InSiS3 (space group P-31m) / HSE06+D3(BJ) / computed largest energy gap near the Fermi level 2.150 eV / computed HOMO-LUMO energy gap ΔEHL 2.150 eV
Bi2Si3O9 (space group P63/m), Er substituting for Bi, 1 in 4 / HSE06 (remark: doubtful) / computed largest energy gap near the Fermi level 5.018 eV
Sc4CdZnO8 (space group F-43m), neutral Zn antisite on the Sc site, 28-atom supercell / LDA / computed largest energy gap near the Fermi level 2.736 eV / computed HOMO-LUMO energy gap ΔEHL 0.000 eV
Mg3Zn3S2Te4 (space group P1) / HSE06 / computed largest energy gap near the Fermi level 2.209 eV / computed HOMO-LUMO energy gap ΔEHL 2.209 eV